Simulation summary

transition-state theory on optB88-vdW//r2SCAN+rVV10 predicts that the reaction [C2H3O2]* + MoO2Br2 → Br* + [C2H3O2]MoO2Br at a full inhibitor layer of acetic acid (bound by AcOH + OH* → C2H3O2* + H2O; 3.4 per nm²), less one molecule per cell, on non-crystalline SiO2 with 4.1 surface OH groups per square nanometer (supercell area 1.45 nm², p_gas = 10 Pa) (remark: not checked against measurements; one patch of a glass that a learned potential made; the slab has a lower form; with estimated vibrations) has a lg(r_net / s⁻¹) per site, competing pathways excluded, T = 250 °C of -9.7, a lg(r_net / s⁻¹) per site, competing pathways excluded, T = 400 °C of -7.7 and a lg(r_net / s⁻¹) per site, competing pathways excluded, T = 550 °C of -6.4.